Computed values

Within PET-OMat-S (machine-learned potential), SbAlNP (#156) is found to have a modulus of rigidity (Hill average) of 19.64 GPa, an isotropic Young's modulus in the Voigt–Reuss–Hill (VRH) scheme of 54.15 GPa, a C11 of 124.5 GPa, a C12 of 89.49 GPa, a C13 of 41.41 GPa and a C33 of 97.29 GPa. Within PET-OMAD-S (machine-learned potential), Ti2HfCN2 (P3m1) is found to have a modulus of rigidity (Hill average) of 168.8 GPa, an isotropic Young's modulus in the Voigt–Reuss–Hill (VRH) scheme of 413.0 GPa, a C11 of 464.6 GPa, a C12 of 125.4 GPa, a C13 of 157.1 GPa and a C33 of 430.6 GPa. Within PET-OMat-S (machine-learned potential), ScInN2 (P4/mmm) is found to have a modulus of rigidity (Hill average) of 111.2 GPa, an isotropic Young's modulus in the Voigt–Reuss–Hill (VRH) scheme of 275.9 GPa, a C11 of 356.8 GPa, a C12 of 66.42 GPa, a C13 of 119.5 GPa and a C33 of 271.6 GPa. Within MACE-MPA-0 (machine-learned potential), CdZnSn2O6 (#146) is found to have a modulus of rigidity (Hill average) of 35.50 GPa, an isotropic Young's modulus in the Voigt–Reuss–Hill (VRH) scheme of 97.55 GPa, a C11 of 248.0 GPa, a C12 of 124.5 GPa, a C13 of 74.79 GPa and a C33 of 161.9 GPa. Al3NP2 (P3m1) was studied in DFT (PBEsol), where its modulus of rigidity (Hill average) equals 47.12 GPa, its isotropic Young's modulus in the Voigt–Reuss–Hill (VRH) scheme equals 122.5 GPa, its C11 equals 161.2 GPa, its C12 equals 68.49 GPa, its C13 equals 59.48 GPa and its C33 equals 232.0 GPa. W2SSe2Te (Cm) was studied in MACE-MPA-0+D3(BJ) (machine-learned potential), where its modulus of rigidity (Hill average) equals 35.64 GPa, its isotropic Young's modulus in the Voigt–Reuss–Hill (VRH) scheme equals 92.05 GPa and its νH equals 0.291. CdTiO3 (#161) was studied in DFT (PBEsol), where its modulus of rigidity (Hill average) equals 64.00 GPa, its isotropic Young's modulus in the Voigt–Reuss–Hill (VRH) scheme equals 167.9 GPa, its C11 equals 297.6 GPa, its C12 equals 147.5 GPa and its C13 equals 87.65 GPa. Experiment gives CdTiO3 (perovskite, Pnma) a shear modulus of 98 GPa (isotropic aggregate). Within PET-OMAD-S (machine-learned potential), Sn2Pb3Si3 (#160) is found to have a modulus of rigidity (Hill average) of 18.77 GPa, an isotropic Young's modulus in the Voigt–Reuss–Hill (VRH) scheme of 49.29 GPa, a C11 of 71.85 GPa, a C12 of 31.16 GPa, a C13 of 26.85 GPa and a C33 of 82.46 GPa. Y6ScInN8 (C2/m) was studied in PET-OMat-S (machine-learned potential), where its modulus of rigidity (Hill average) equals 105.9 GPa, its isotropic Young's modulus in the Voigt–Reuss–Hill (VRH) scheme equals 259.3 GPa, its νH equals 0.224, its longitudinal sound speed in the polycrystalline material equals 7.093 km s⁻¹, its polycrystalline shear wave velocity equals 4.229 km s⁻¹ and its elastic-constant Debye temperature TD equals 576.7 K. Cd4Zn4STe7 (Cm) was studied in Stillinger-Weber (force field), where its modulus of rigidity (Hill average) equals 22.78 GPa and its isotropic Young's modulus in the Voigt–Reuss–Hill (VRH) scheme equals 59.90 GPa. TaNb3P4 (#12) was studied in MACE-MPA-0 (machine-learned potential), where its modulus of rigidity (Hill average) equals 59.35 GPa and its isotropic Young's modulus in the Voigt–Reuss–Hill (VRH) scheme equals 150.8 GPa. Within MACE-MPA-0 (machine-learned potential), Co4NiSi10 (R-3m) is found to have a modulus of rigidity (Hill average) of 68.74 GPa, an isotropic Young's modulus in the Voigt–Reuss–Hill (VRH) scheme of 183.8 GPa, a C11 of 305.9 GPa, a C12 of 141.5 GPa, a C13 of 118.2 GPa and a C33 of 328.0 GPa.